Calculated properties

Q: What does SOGGA give for Al2Ru5Ta2Ti [P4/mmm, no. 123]?
A: The heat of formation is -0.6 eV per atom.

Task: estimate the PET-OMat-S (machine-learned potential) result for GaZn2Rh4Ti [P4/mmm, no. 123] (remark: without LO-TO splitting).
Answer: highest optical phonon frequency at Γ 271 cm-1

Q: What does HSE06 give for SnAgNi2 [Cmcm, no. 63]?
A: The average DOS within approximately ±0.2 eV of the Fermi level is 0.369 states/eV per atom.

Task: estimate the MACE-MPA-0 (machine-learned potential) result for NiNb [Cmcm, no. 63].
Answer: bulk modulus 172 GPa

Task: estimate the r2SCAN+D3(BJ) result for In3PtBa [I4mm, no. 107].
Answer: volume 27 A^3/atom

Task: estimate the HSE06 result for ZnLuIn [P-62m, no. 189].
Answer: computed energy band gap 0.0 eV

Q: What does HSE06 give for InAl2N3 [Imm2] (+3.6% biaxial strain in the (001) plane, other dimensions held)?
A: The computed minimum direct band gap is 2.650 eV.

Task: estimate the vdW-DF3-opt1 result for GaInPAs [Pmc21, no. 26].
Answer: volume 24 A^3/atom